Simulation summary

We ran r2SCAN on tetragonal Th₂Au₂Cd [P4/mbm] and found that its net spin moment is 0.00 Bohr magnetons per atom.
When orthorhombic CdSiP₂ (cadmium silicon phosphide) [Pna2₁] is calculated with an optimally tuned hybrid (PBE-based), the short-range HFX fraction αSR (tuned) is 23.9 % and the position variance ⟨r²⟩ − ⟨r⟩² of the tuning Wannier function is 3.06 Å².